DFT results

1. O3-NaCoO2 [R-3m]: GW (G₀W₀@PBEsol) calculated band gap 1.71 eV
2. Al2B3N5 [I-4m2, tetragonal]: GGA-PBEsol volume 7.6 Å³ per atom
3. CoCu4Nb [F-43m, cubic], (001) in-plane biaxial strain of +1.5%: BEEF-vdW (remark: doubtful: the average over energy may be far from the value at the Fermi level itself, and can even change the other way) density of states within about 0.2 eV of the Fermi level 0.400 states/eV per atom
4. silver antimony sulfide [P4mm, tetragonal]: MACE-MPA-0 (machine-learned potential) (remark: without LO-TO splitting) highest zone-center phonon 317 cm⁻¹
5. BiLa2Te2Y [Imm2, orthorhombic], -2.4% uniaxial strain parallel to [001]: TM density of states within about 0.2 eV of the Fermi level 0.552 states/eV per atom
6. In3Ga3Sb5As [Pm]: PET-MAD-S 1.6 (machine-learned potential) elastic Debye temperature 193.5 K
7. Ni3V2Zn [P4/mmm, tetragonal]: r²SCAN density of states within about 0.4 eV of the Fermi level 0.757 states/eV per atom
8. C3Mo2V2 [R3m, rhombohedral], under 4 GPa: r²SCAN density of states within about 0.2 eV of the Fermi level 0.567 states/eV per atom